Calculated properties

Task: estimate the HSE06 result for Ca2 Ni1 O6 Pt1 [R-3] (remark: doubtful: it includes the strain energy of another functional's geometry).
Answer: enthalpy of formation -1.56 eV per atom

Task: estimate the HSE06 result for PdNi5B2 [Immm].
Answer: enthalpy of formation -0.10 eV per atom